Calculated properties

| formula | space group | system | method | min. optical phonon freq. at Γ (imag. as negative) [cm^-1] |
|---|---|---|---|---|
| ordered Mg0.25Hg0.5Zn0.25Se | R3m, rhombohedral | - | DFT (r2SCAN) | 19.55 |
| TiAl3-type Pd3Ta | - | - | EAM (force field) | 98.15 |
| AlTi2Mo | Fm-3m, cubic | in the unit cell of MoMn2Al | DFT-PBEsol | 237.9 |
| NiLa2P2 | I4/mmm, tetragonal | under biaxial strain of +3% in the (100) plane | hybrid DFT (HSE06) | 65.78 |
| TaNbSiGe | Pmm2 | - | HSE03 | 131.6 |
| Na2CsNbO4 | I-42m | -3% biaxial strain in the (001) plane, other dimensions held | PET-OMAD-S (machine-learned potential) | 88.80 |
| IrPt2Al2 | P-3m1 | at 20 GPa | DFT-PBEsol | 143.8 |
| Ni2PdCo | R3m, rhombohedral | under biaxial strain of -1.2% in the (0001) plane | PET-OMat-S (machine-learned potential) | 74.41 |